First-principles data

CaS in Fm-3m, in the unit cell of CaSe by GW (G₀W₀@PBE) → theoretical direct band gap 4.707 eV; vs measured: unstrained CaS (Fm-3m): smallest direct gap 5.3 eV
PdAs6H12O4 in C2/m by r2SCAN+rVV10 → theoretical direct band gap 1.289 eV
Li4TiO4 in Cmcm, +2.25% shear strain between [001] and [010] by DFT (LDA) → theoretical direct band gap 4.638 eV
SnSiO4 in C2, -1% uniaxial strain parallel to [100] by HSE06@PBE → theoretical direct band gap 4.668 eV
SnSi6C7 in R3m, +3% uniaxial strain parallel to [1-100] by GFN1-xTB (tight binding) → theoretical direct band gap 2.474 eV
Ga2YLaO6 in P4/mmm, under 6 GPa by PBE0@PBE → theoretical direct band gap 6.065 eV
As2S3, 2D form by DFT (LDA) → theoretical direct band gap 1.078 eV
AuCl, sheet, -0.5% biaxial strain in its plane by DFT-HSE06 → theoretical direct band gap 3.423 eV
ZrHfSe4 in C2/m by HSE06@PBE (remark: doubtful: the step to a band edge, which was taken from another method's bands, may not hold here) → theoretical direct band gap 0.952 eV
VTa3N4O4 in Cm, in the unit cell of Ta3NbN4O4 by DFT-r2SCAN → theoretical direct band gap 1.791 eV
GaScN2 in P3m1, +3% biaxial strain parallel to (11-20) by DFT-PBEsol → theoretical direct band gap 1.969 eV
BiCaS2F in P4/nmm, in the unit cell of SrBiS2F by PBE0@PBE (remark: doubtful: the k-points may have missed a band edge, or a crossing of bands) → theoretical direct band gap 1.867 eV